Simulation summary

Within r2SCAN, Zr10GeBi6 (P-31m) is found to have an electric field gradient V_zz at Ge of -2.52 ×10²¹ V/m², an asymmetry parameter η of the Ge EFG tensor of 0.00, a Ge NQCC (absolute value) of 11.9 MHz, a highest zero-field quadrupole resonance frequency of the Ge nuclei of 1.99 MHz, an electric field gradient V_zz at Bi of -18.6 ×10²¹ V/m² and an asymmetry parameter η of the Bi EFG tensor of 1. GaIn3Pd4Sr2 (P-4m2) was studied in r2SCAN, where its electric field gradient V_zz at Sr equals -0.46 ×10²¹ V/m², its asymmetry parameter η of the Sr EFG tensor equals 0.17, its Sr NQCC (absolute value) equals 3.41 MHz, its highest zero-field quadrupole resonance frequency of the Sr nuclei equals 0.567 MHz, its electric field gradient V_zz at Ga equals 2.97 ×10²¹ V/m² and its asymmetry parameter η of the Ga EFG tensor equals 0.00. SnRh2LaP (P4/nmm) was studied in r2SCAN, where its electric field gradient V_zz at La equals 6.63 ×10²¹ V/m², its asymmetry parameter η of the La EFG tensor equals 0.00, its La NQCC (absolute value) equals 33.0 MHz, its highest zero-field quadrupole resonance frequency of the La nuclei equals 7.07 MHz, its electric field gradient V_zz at Sn equals -12.4 ×10²¹ V/m² and its asymmetry parameter η of the Sn EFG tensor equals 0.00. SrSnSi (C2/m) was studied in r2SCAN, where its electric field gradient V_zz at Sr equals 1.72 ×10²¹ V/m², its asymmetry parameter η of the Sr EFG tensor equals 0.30, its Sr NQCC (absolute value) equals 12.7 MHz, its highest zero-field quadrupole resonance frequency of the Sr nuclei equals 2.09 MHz, its electric field gradient V_zz at Sn equals -12.0 ×10²¹ V/m² and its asymmetry parameter η of the Sn EFG tensor equals 0.41. Ru2YGe2 (I4/mmm) was studied in r2SCAN, where its electric field gradient V_zz at Y equals -9.38 ×10²¹ V/m², its asymmetry parameter η of the Y EFG tensor equals 0.00, its electric field gradient V_zz at Ru equals 4.53 ×10²¹ V/m², its asymmetry parameter η of the Ru EFG tensor equals 0.00, its Ru NQCC (absolute value) equals 50.4 MHz and its highest zero-field quadrupole resonance frequency of the Ru nuclei equals 15.1 MHz. Bi7Sb (Cm) was studied in r²SCAN+rVV10, where its electric field gradient V_zz at Sb equals -6.91 ×10²¹ V/m², its asymmetry parameter η of the Sb EFG tensor equals 0.27, its Sb NQCC (absolute value) equals 90.7 MHz and its highest zero-field quadrupole resonance frequency of the Sb nuclei equals 26.8 MHz. RhNdGe2 (Cmcm) was studied in r2SCAN, where its electric field gradient V_zz at Rh equals -1.74 ×10²¹ V/m² and its asymmetry parameter η of the Rh EFG tensor equals 0.43. Ag2PtSr8 (C2/m) was studied in r2SCAN, where its electric field gradient V_zz at Ag equals -4.56 ×10²¹ V/m² and its asymmetry parameter η of the Ag EFG tensor equals 0.28. Within r²SCAN+rVV10, TaZr3S8 (R-3m) is found to have an electric field gradient V_zz at Zr of -2.70 ×10²¹ V/m², an asymmetry parameter η of the Zr EFG tensor of 0.61, a Zr NQCC (absolute value) of 11.5 MHz, a highest zero-field quadrupole resonance frequency of the Zr nuclei of 3.24 MHz, an electric field gradient V_zz at Ta of -9.73 ×10²¹ V/m² and an asymmetry parameter η of the Ta EFG tensor of 0.00. YBaGe4N7 (P6_3mc) was studied in r2SCAN, where its electric field gradient V_zz at Ba equals 0.23 ×10²¹ V/m², its asymmetry parameter η of the Ba EFG tensor equals 0.00, its Ba NQCC (absolute value) equals 1.30 MHz, its highest zero-field quadrupole resonance frequency of the Ba nuclei equals 0.650 MHz, its electric field gradient V_zz at Y equals -1.09 ×10²¹ V/m² and its asymmetry parameter η of the Y EFG tensor equals 0.00. CeLiCs2Cl6 elpasolite was studied in r²SCAN+U, where its electric field gradient V_zz at Cs equals 0.00 ×10²¹ V/m², its electric field gradient V_zz at Li equals 0.00 ×10²¹ V/m², its electric field gradient V_zz at Ce equals 0.00 ×10²¹ V/m², its electric field gradient V_zz at Cl equals 2.97 ×10²¹ V/m², its asymmetry parameter η of the Cl EFG tensor equals 0.00 and its Cl NQCC (absolute value) equals 5.87 MHz. CaMg14Co (Pm) was studied in r2SCAN, where its electric field gradient V_zz at Ca equals -1.34 ×10²¹ V/m², its asymmetry parameter η of the Ca EFG tensor equals 1, its Ca NQCC (absolute value) equals 1.32 MHz, its highest zero-field quadrupole resonance frequency of the Ca nuclei equals 0.253 MHz, its electric field gradient V_zz at Co equals 2.62 ×10²¹ V/m² and its asymmetry parameter η of the Co EFG tensor equals 0.88. Zn3Pd12Ta (P4/mmm) was studied in r2SCAN, where its electric field gradient V_zz at Ta equals -1.66 ×10²¹ V/m², its asymmetry parameter η of the Ta EFG tensor equals 0.00, its Ta NQCC (absolute value) equals 127 MHz and its highest zero-field quadrupole resonance frequency of the Ta nuclei equals 27.3 MHz. Within r²SCAN+rVV10, SnCl4 (P2_1/c) is found to have an electric field gradient V_zz at Sn of 0.84 ×10²¹ V/m² and an asymmetry parameter η of the Sn EFG tensor of 0.85. Within r2SCAN, EuRh3B (Pm-3m) is found to have an electric field gradient V_zz at Eu of 0.00 ×10²¹ V/m², an electric field gradient V_zz at Rh of -6.66 ×10²¹ V/m², an asymmetry parameter η of the Rh EFG tensor of 0.00 and an electric field gradient V_zz at B of 0.00 ×10²¹ V/m². AuMnTe4 (C2/m) was studied in r²SCAN+rVV10, where its electric field gradient V_zz at Mn equals 1.47 ×10²¹ V/m², its asymmetry parameter η of the Mn EFG tensor equals 0.05, its Mn NQCC (absolute value) equals 11.7 MHz and its highest zero-field quadrupole resonance frequency of the Mn nuclei equals 3.51 MHz.